Simulation summary

Formula & Space group & Method & Result & experimental value \\
\hline
KNa$_{2}$Sb & Fm$\bar{3}$m & HSEsol & ΔE$_{f}$ -0.52 eV per atom & - \\
MgMn2O4 & I41/amd & r2SCAN+U & crystallographic density D$_{x}$ 4.30 g cm⁻³; E$_{hull}$ (compound itself excluded from the hull) -5 meV per atom & - \\
Ag3MnV2O8 & C2/m & r2SCAN+U & magnetic moment 0.00 μ_B/atom & - \\
α-ZrSi & Pnma & GGA-PBE & crystallographic density D$_{x}$ 5.58 g cm⁻³; E$_{hull}$ (compound itself excluded from the hull) -92 meV per atom; E$_{coh}$ 6.32 eV per atom; N(E$_{F}$) 0.25 per eV per atom & density = 5.65 g/cm³ (FeB type, x-ray) \\